- double perovskite Ba2YSbO6, In at the Y position, 1 in 4: PET-OMat-S+D3(BJ) (machine-learned potential) substitution energy 5.55 eV
- FeGe2 [I4/mcm], Cr substituting for Fe, 1 in 8: PET-OMat-S (machine-learned potential) substitution energy 0.45 eV
- MnAl6 [Cmcm], Ga substituting for Mn, 1 in 4: SevenNet-0 (machine-learned potential) substitution energy 1.95 eV
- TiSi3TaC5 [P3m1], N at the C position (site 2 of 5), 1 in 20: HSE06 (remark: doubtful: it includes the strain energy of another functional's geometry) substitution energy -1.44 eV
- cubic perovskite KTaO3, Li at the Ta position, 1 in 8: LAK (remark: doubtful: it includes the strain energy of another functional's geometry) substitution energy 13.63 eV
- Nb3Sb2Te5 [I-43m], P substituting for Te (4-fold site), 1 in 20: N12 (remark: doubtful: it includes the strain energy of another functional's geometry) substitution energy 1.23 eV
- iron telluride Fe2Te [P-3m1], Ru at the Fe position (10-fold site), 1 in 16: PET-OMat-S (machine-learned potential) (remark: doubtful: it includes the strain energy of another functional's geometry) substitution energy 0.20 eV
- LiBaAs [P-6m2], Y substituting for Ba, 1 in 8: r2SCAN substitution energy 0.87 eV
- 6H-SiC, Mo at the Si position (site 3 of 3), 1 in 24: r2SCAN substitution energy 3.97 eV
- Pb4Sn3S4Se3 [Cm], P at the Se position (site 1 of 3), 1 in 9: LDA (remark: doubtful: it includes the strain energy of another functional's geometry) substitution energy 1.32 eV
- Li2CoGeS4 [Pc], As at the S position (site 1 of 4), 1 in 16: PBEsol substitution energy 1.95 eV
- intermetallic TiTaIr2Co4 [P4mm], Ru at the Ir position, 1 in 8: PBEsol substitution energy 0.67 eV
- double perovskite MgLa2GeO6, Sn at the Mg position, 1 in 4: PBEsol substitution energy 6.09 eV
- zirconium ruthenium nitride Zr4RuN2 [Cmcm], Ti at the Zr position (next to 2 N and 2 Ru), 1 in 16: r2SCAN substitution energy 0.30 eV
- calcium lanthanum titanium oxide Ca3LaTi4O12 [Pm], Sc at the Ti position (site 2 of 2), 1 in 8: HSE06 (remark: doubtful: it includes the strain energy of another functional's geometry) substitution energy -1.44 eV
- CsSiTe3 [Cc], P substituting for Si (site 1 of 2), 1 in 8: HSE06 (remark: doubtful: it includes the strain energy of another functional's geometry) substitution energy 1.51 eV
- SrCaGe [P31m], La substituting for Sr, 1 in 9: HSE06 (remark: doubtful: it includes the strain energy of another functional's geometry) substitution energy 0.14 eV
- K2N2O5 [P1], F substituting for O (site 2 of 5), 1 in 20: SevenNet-l3i5 (machine-learned potential) substitution energy -0.23 eV
- intermetallic Cu2Al3 [P-3m1], Ir at the Cu position, 1 in 12: r2SCAN (remark: doubtful) substitution energy -2.59 eV
- TaNbWMo [Cmm2], Mn substituting for Ta, 1 in 9: HSE06 (remark: doubtful) substitution energy 1.89 eV
- ordered ZnSn0.5Si0.5N2 [Pmn21], Ga at the Si position, 1 in 4: r2SCAN+rVV10 substitution energy 3.75 eV
- hafnium iridium arsenide Hf4IrAs [P4/mcc], Ga at the As position, 1 in 4: PET-OMAD-S (machine-learned potential) substitution energy 0.56 eV
- B11 TiAu [P4/nmm], Mo substituting for Au, 1 in 16: r2SCAN+SOC (remark: doubtful: it includes the strain energy of another functional's geometry) substitution energy 2.01 eV
- vanadium gallium carbide V2GaC [P63/mmc], Al at the Ga position, 1 in 8: r2SCAN+SOC substitution energy 0.02 eV